compound; space group; system; method; remark; result
amorphous Ga2O3; -; "Ga atom (neighbours O at 1.83, 1.86, 1.88 and 1.89 Å; nearest metal Ga at 2.85 Å; 1.79 Å from the defect) at an O vacancy (charge +1; the missing O was bonded to 3 Ga; nearest metals Ga at 1.8 Å, Ga at 1.8 Å, Ga at 1.9 Å, Ga at 3.4 Å and Ga at 3.5 Å)"; r2SCAN; "not checked against measurements; a learned potential made the glass; this method's Ga and In couplings were 30 to 70% too small in two measured radicals; the isotropic part lacks core polarization; this form is never the stable one in HSE06"; "A_iso(⁶⁹Ga) 41.3 MHz; smallest-magnitude principal component of the ⁶⁹Ga HFC tensor 33.5 MHz; intermediate-magnitude principal component of the gallium-69 hyperfine interaction 36.0 MHz; ⁶⁹Ga hyperfine principal value (largest in magnitude) 54.5 MHz"
gas-phase reaction SiHMe(OEt)2 + HF → SiMeF(OEt)2 + H2; -; -; ωB97M(2)//PBE0-D3(BJ); "not checked against measurements; the barrier from the reactants' complex may be much higher"; ΔH‡ (298 K), one step, relative to separated reactants 100.9 kJ/mol
a-InZnO (In:Zn = 1:1); -; "O atom (bonded to 2 In and 2 Zn; 3.18 Å from the defect) at an O vacancy (charge +2; the missing O was bonded to 1 In and 3 Zn; nearest metals Zn at 1.9 Å, In at 2.1 Å, Zn at 2.2 Å, Zn at 3.1 Å and Zn at 3.2 Å)"; LAK on r2SCAN geometries; "such values missed their lab check; a learned potential made the glass"; electric quadrupole coupling constant C_Q of the O-17 nucleus 2.16 MHz
Ni3Sn; Pmmn; with the a axis shorter than b; HSE06; "not checked against measurements; this method has a lower state, which isn't used"; "ρ₀λ product along a (constant mean free path approximation) 8.63 ×10⁻¹⁶ Ω m²; b-axis ρ₀λ figure of merit in the constant-mean-free-path approximation 12.7 ×10⁻¹⁶ Ω m²; ρ₀λ product along c (constant mean free path approximation) 9.33 ×10⁻¹⁶ Ω m²; orientation-averaged ρ₀λ figure of merit in the constant-mean-free-path approximation 9.95 ×10⁻¹⁶ Ω m²"
interstitial proton bonded to oxygen at a (21-30)-oriented 180° domain wall of wurtzite ZnO; -; IDB* with kinks 2.5 u.c. apart, migration step = shift of the existing kinks, q = +1, A_wall = 89 Å² per defect; LDA on r2SCAN+rVV10 geometries; "not checked against measurements; the defect partly reverses its neighbours; uncorrected for its images' field, which can attract the wall"; "defect-to-DW binding energy (positive means attraction) 0.390 eV; absolute domain-to-domain energy difference of the defect 0.000 eV"
reaction Mo((CH3)3CNH)(NH3)* → Mo((CH3)3CNH)(NH2)* + H* on Mo/N-terminated β-Mo2N(001); -; -; rev-vdW-DF2; the program warned about an electronic state; "TS N···H distance (bond cleavage) 1.33 Å; absolute value of the transition-state imaginary frequency, frozen slab 1133 cm⁻¹; q_Bader(ads) at the TS -0.31 e; ZPE correction to E_a,fwd -0.17 eV"
reaction HfOF(g) + e⁻ → HfF⁺(g) + O(g) + 2e⁻; -; -; ωB97M-V//ωB97X-D3(BJ); "not checked against measurements; spin-contaminated"; E_th (thermochemical, 0 K) 14.19 eV
In-Ga-Zn oxide (amorphous, 3:1:1 metal atomic ratio); -; In atom (bonded to 5 O at 2.07 to 2.22 Å) (the lower in coupling of 2 such), quenched structure 2, no defects; r2SCAN; "such values missed their lab check, which had only other elements; a learned potential made the glass"; "¹¹⁵In C_Q 157 MHz; electric field gradient asymmetry parameter 0.44"
gas-phase reaction [BMe2(OtBu)]2 → 2 BMe2(OtBu); -; -; ωB97M(2)//PBE0-D3(BJ); not checked against measurements; dissociation enthalpy at 298 K 21.4 kJ/mol
hydroxylated α-Al2O3(0001), with 15.3 bridging OH per nm²; -; "surface O atom (bonded to 2 H and 2 Al; donating 3 H bonds to O, donating an H bond to S; level with the adsorbate-free surface's top heavy atom) beside reacted MeSO3H (split into CH3O3S (with no bond to the surface) and H (on O)), coverage 0.73 per nm²"; r2SCAN ΔSCF on r2SCAN+rVV10 geometries; "its lab check passed, but had no case like this; other products may be lower"; "O 1s core-level binding energy (CLBE, from the surface's pre-adsorption vacuum level, aligned to one measured peak) 537.62 eV; O 1s core-level shift with respect to the substrate line 3.38 eV; ΔBE_initial(O 1s) vs. substrate peak 2.59 eV; final-state term of ΔE_B(O 1s) relative to the substrate peak 0.79 eV"
NiAl; Pm-3m; free-standing 1.21 nm thick (110) film, 6 atomic layers, with 8.6 F atoms/nm² adsorbed in an ordered layer on the top face, 300 K, current along [001]; PBEsol on rescaled r2SCAN geometries; not checked against measurements; "ballistic conductance normalised to width 14.0 G₀/nm; Sharvin conductance per unit area 0.893 ×10¹⁵ S/m²; ratio of ballistic conductance per cross-sectional area to that of the bulk 0.897; σ/σ_bulk in the constant relaxation time approximation with τ = τ_bulk 0.579; ballistic conductance relative to the clean film along the same crystal direction 0.892"
a Si vacancy near the interface of SiO2 on Si0.75Ge0.25(001) strained to Si; -; 3.3 Å into the Si0.75Ge0.25 from interface 2, at a site bonded to 1 Ge + 3 Si; HSE06; "one site in one model; one charge is only metastable; the defect moves or rebonds away from this site; a nearby site is lower; a lower state of another sort isn't counted; this method missed its lab check"; "ε(0/-1) − E_VBM, Si0.75Ge0.25 -0.05 eV; depth of the (0/-1) level below the Si0.75Ge0.25 conduction band minimum 0.96 eV; ε(0/-1) − E_VBM, a-SiO2 4.35 eV; (0/-1) charge transition level below the CBM of amorphous SiO2 3.12 eV"
CH2C/TaSi2(10-12) (Si-terminated); -; -; rev-vdW-DF2; -; "smallest bond length between C of the adsorbate and Si of the surface 1.82 Å; smallest bond length between C of the adsorbate and Ta of the surface 2.21 Å; C–C bond length in the adsorbate 1.41 Å; longest C-H bond length in the adsorbate 1.10 Å"
decomposition CH3N(CH3)CHCHN(CH3)CH3* → CH3N(CH2)CHCHN(CH3)CH3* + H* over Ni-terminated δ-Ni2Si(100), indexed with b < a < c; -; -; optB88-vdW//rev-vdW-DF2; not checked against measurements; reaction energy for separately adsorbed reactants and products 0.19 eV
Si (silicon); -; substitutional Se (Se_Si), net spin moment: 0 μB for charge +2, 1 μB for charge +1; HSE06; such barriers missed their lab check, and real ones can be far lower; hole capture barrier from Marcus theory (initial charge state +1) 2.28 eV
a single Ni adatom at an A step (with a square microfacet) of Co(0001); -; -; RPBE; -; ΔE(terrace → step foot) -0.742 eV
gaseous Zr(OiPr)⁻; -; triplet, anion of: isopropoxozirconium; r2SCAN-D4//ωB97X-D3(BJ); the singlet is spin-contaminated, so the true gap is probably about twice this; relative electronic energy of the singlet (triplet = 0) 0.14 eV
GeS2 with an amorphous structure; -; reaction Ge-S + H2O → Ge-OH + H-S of one molecule with one Ge-S bond, reacted configuration for one typical 2.26 Å bond, starting first shell of attacked Ge: 4 S, of departing S: 2 Ge, starting angle at S 82°; r2SCAN+rVV10; a learned potential made the glass; "separation between the Ge under attack and the departing S 3.91 Å; distance of the molecule's oxygen atom from the attacked germanium atom 1.80 Å; O–H distance (O from the molecule, H the transferred atom) 1.87 Å; interatomic distance between the departing S and the migrating H 1.36 Å"
diffusion of manganese along the Σ3 (111)[1-10] symmetrical tilt grain boundary in face-centered cubic copper; -; -; PBEsol; the same calculation in r2SCAN missed its lab check; "relative stability of substitutional Mn (energy above the lowest-energy Mn state there) 0.00 eV; relative stability of the Mn_Cu–V_Cu pair (energy above the most stable Mn state there) 1.27 eV"
bare Mo(110) surface; -; "Mo atom (in Cl3MoO; bonded to O and 3 Cl, and to 3 Mo of the surface) of the adsorbed product of the step MoOCl4 → MoOCl3* + Cl*, at a coverage of 0.89/nm²"; r2SCAN+rVV10; the product may have lower forms; "bonded Mo–O distance 1.69 Å; smallest bonded Mo–Cl distance 2.54 Å; longest Mo–Cl bond length 2.57 Å; shortest bond length Mo-Mo (to the surface) 2.67 Å; longest bond length Mo-Mo (to the surface) 2.86 Å; height h above the top non-H atom of the adsorbate-free slab 2.3 Å"
surface step CH2CHCHC(ads) → CHCHCHC(ads) + H(ads) on CsCl-structured RuSi(110) with mixed Ru/Si termination; -; -; optB88-vdW//rev-vdW-DF2; not checked against measurements; reaction energy for separately adsorbed reactants and products 0.56 eV
gas-phase reaction CH3CH2OH + cyclo[OSiH2OSiH2OSiH2] → CH3CH2OSiH2OSiH2OSiH2OH; -; "second reactant: a molecular model of a siloxane ring of three Si; surface modeled: silica"; transition-state theory with Eckart tunneling on ωB97M-V//ωB97X-D3(BJ); not checked against measurements; "base-10 logarithm of the limiting high-pressure rate constant k_∞ in cm³ molecule⁻¹ s⁻¹ at 100 °C -26.1; base-10 logarithm of the limiting high-pressure rate constant k_∞ in cm³ molecule⁻¹ s⁻¹ at 200 °C -23.7; base-10 logarithm of the limiting high-pressure rate constant k_∞ in cm³ molecule⁻¹ s⁻¹ at 300 °C -22.1; base-10 logarithm of the limiting high-pressure rate constant k_∞ in cm³ molecule⁻¹ s⁻¹ at 400 °C -20.9"
substitutional Cu at a top-layer Al site of the Al/Co-terminated CoAl(110) surface; -; -; r2SCAN+rVV10 on rescaled rev-vdW-DF2 geometries; "the same calculation in rev-vdW-DF2 missed its lab check on pure metals; the slab may have a lower magnetic state"; "E_sub (Cu replacing Al, solid Cu and Al as references) 1.93 eV; E_seg (vs. equivalent site 4.1 Å deep, negative when this site is preferred) -0.06 eV"
ZrSiO4 (zirconium silicate); I41/amd; H interstitial defect neighboring a H interstitial defect (H_i–H_i), q = 0; r2SCAN; such values missed their lab check, which had only other elements; "Zr 3d E_B(defective) − E_B(pristine) in the initial-state picture for an atom 2.2 Å from the defect centre 0.21 eV; initial-state E_B(defective) − E_B(pristine) for Zr 3d, averaged over 2 atoms 2.8 Å from the defect center 0.11 eV"